DFT results

GdPt2Si2(103) [P4/nmm, No. 129] | r2SCAN+rVV10 | vacuum work function: 4.30 eV
SrZnBi2(105) [I4/mmm, No. 139] | GGA-PBEsol | vacuum work function: 3.67 eV